Computed values

| Formula | Space group | Case | Theory | Remark | Result |
|---|---|---|---|---|---|
| LaCO | C2/m | Gd$_{\mathrm{La}}$, 1 out of 8 | PBEsol | - | theoretical largest E$_g$ near the Fermi energy 2.746 eV; theoretical highest occupied to lowest unoccupied eigenvalue gap 2.746 eV |
| Hf$_2$S$_3$Se | Pm | two-dimensional structure, 2-layer | HISS+SOC | - | EA 5.00 eV |
| Sn$_2$S$_3$Se | P$\bar{1}$ | two-dimensional structure, 1 monolayer | rVV10 | - | electron band mass 0.37 m0 |
| BiAuCaSe$_3$ | P2$_1$/m | (010)-oriented surface, t$_{film}$ = 4.0 Å | r2SCAN | - | E$_{vac}$ − E$_{VBM}$ 5.45 eV |
| ThBaCs$_2$S$_4$ | P2/m | As$_{\mathrm{S}}$ (next to 1 Th), 12.5% As doping | HSE06 | - | theoretical highest occupied to lowest unoccupied eigenvalue gap 1.105 eV; total magnetic moment per cell 1 μB; highest spin magnetic moment among all atomic sites 0.599 μB |
| CoAgCl$_3$ | - | neutral V$_{\mathrm{Cl}}$ (site 1 of 3) in a sheet, 20-atom host supercell | r²SCAN+rVV10 | not the ground state; doubtful | EA 5.08 eV |
| half-Heusler PtTiGe | F$\bar{4}$3m | Ta$_{\mathrm{Ti}}$, 1 out of 8 | r2SCAN | - | a 5.961 angstrom; average distance from the dopant site to its 4 nearest neighbors 2.576 angstrom; change in average atomic volume 0.682 % |
| CuY$_2$Mg$_3$ | P6$_3$/mmc | - | SevenNet-0 (machine-learned potential) | - | lowest Γ-point phonon frequency excluding acoustic modes (imaginary reported as negative) -41.27 1/cm |
| Al$_6$Cu$_3$Ni | P3m1 | - | PET-OMat-S (machine-learned potential) | - | Hill shear modulus 61.52 GPa; Hill-averaged Young's modulus 156.1 GPa; elastic constant C$_{11}$ 195.3 GPa; elastic constant C$_{12}$ 85.22 GPa; elastic constant C$_{13}$ 50.82 GPa; elastic constant C$_{33}$ 246.3 GPa |
| Pd$_2$Nb | I4/mmm | (110)-oriented surface, t$_{film}$ = 4.7 Å | SCAN+rVV10 | doubtful: it includes the strain energy of another functional's geometry | E$_{surf}$ 2.05 J m⁻² |
| Hf2Ta2C3 | R3m | - | PBEsol | doubtful: the average over energy may be far from the value at the Fermi level itself, and can even change the other way | mean density of states in a window of roughly ±0.4 eV centred on E$_F$ 0.422 states/eV per atom |
| Nb5MoSi2 | P-4m2 | - | PET-MAD-S 1.6 (machine-learned potential) | - | formation energy -0.42 eV per atom |
| AlB2-type CrB2 | P6/mmm | (10-11) surface, 5.8 Å film | PBEsol | - | net magnetic moment μ 0.00 Bohr magnetons per atom |
| TiNb2Ru3 | P-3m1 | (10-10) surface, 11.4 Å film | r²SCAN+D3(BJ) | - | mean density of states in a window of roughly ±0.2 eV centred on E$_F$ 0.736 states/eV per atom |
| Ir$_3$Sc$_2$Y | P4/mmm | (110)-oriented surface, t$_{film}$ = 9.2 Å | LDA | doubtful | mean density of states in a window of roughly ±0.2 eV centred on E$_F$ 0.647 states/eV per atom |
| Fe$_4$Sc$_2$SiGeC$_2$ | Amm2 | - | PBEsol | - | speed of sound (longitudinal, polycrystalline) 7.091 km/s; shear sound speed (polycrystalline) 3.639 km/s; Debye temperature from elastic constants 528.6 K |
| In$_3$Y | C2/m | neutral V$_{\mathrm{Y}}$ (site 2 of 2), 36-atom supercell, In-rich conditions | PBEsol | - | formation energy E$_f$ 0.35 eV |
| CN | Pnnm | (010)-oriented surface, t$_{film}$ = 10.6 Å | r2SCAN | - | average nearest-neighbour interatomic distance 1.410 angstrom; geometric slab thickness excluding atomic radii 8.734 angstrom; separation of the closest pair of atoms 1.376 angstrom |
| AlCa$_2$Si | - | (010) slab, thickness ≈ 11 Å, indices referred to the ordered cell, Zr substituted for the outermost Ca | r2SCAN | - | WF 4.07 eV |
| LiFePb2O6 | - | (010) film, about 8 Å thick (on the ordered crystal's own axes), with Zr for the outermost Pb | r2SCAN | - | net magnetic moment μ 0.30 Bohr magnetons per atom |
| Cs4CuAgNb2S8 | F222 | - | PET-OMat-S (machine-learned potential) | - | average volume per atom 33.3 A^3/atom |
| Cu2HgGeSe2Te2 | Fmm2 | neutral Se-on-Ge antisite, 32-atom cell | r²SCAN+SOC | - | mean density of states in a window of roughly ±0.4 eV centred on E$_F$ 0.202 states/eV per atom |
| WNbB | Cmcm | (001)-oriented surface, t$_{film}$ = 4.7 Å | HSE06 | - | WF 3.83 eV |
| SnZnRhIr | F$\bar{4}$3m | (110)-oriented surface, t$_{film}$ = 4.4 Å | PBEsol | doubtful | mean density of states in a window of roughly ±0.2 eV centred on E$_F$ 0.696 states/eV per atom |
| ZrMgSe$_2$ | P6$_3$/mmc | - | HISS | doubtful | directionally averaged hole effective mass (harmonic mean) 0.325 m0 |
| Al$_3$CuPd$_2$La$_3$ | P31m | Y$_{\mathrm{La}}$, 1 out of 9 | HSEsol | - | mean density of states in a window of roughly ±0.4 eV centred on E$_F$ 0.429 states/eV per atom |
| B2 IrAl | Pm-3m | Mn substituting for Ir, 1 in 16 | r2SCAN | - | ΔE$_{sub}$ 1.11 eV |
| K$_2$NbCl$_6$ (potassium hexachloroniobate(IV)) | P$\bar{3}$m1 | neutral Nb$_{\mathrm{i}}$, 27-atom cell, chemical potentials of the pure elements | r²SCAN+D3(BJ) | - | formation energy E$_f$ 0.30 eV |
| CaSr$_2$SbBr$_3$ | P4/mmm | neutral Ca$_{\mathrm{Sr}}$, 28-atom cell, chemical potentials of the pure elements | r2SCAN | - | formation energy E$_f$ 0.23 eV |
| orthorhombic platinum monosilicide | Pnma | - | HSE06 | - | mean density of states in a window of roughly ±0.4 eV centred on E$_F$ 0.192 states/eV per atom |
| RhMnHf$_2$ | P4/mmm | (110)-oriented surface, t$_{film}$ = 4.5 Å | PBEsol | - | average nearest-neighbour interatomic distance 2.549 angstrom; geometric slab thickness excluding atomic radii 2.396 angstrom; separation of the closest pair of atoms 2.514 angstrom |
| Ag2GeTe3 | Cmc21 | (110) surface, 6.6 Å film | PBEsol | - | E$_{surf}$ 0.23 J m⁻² |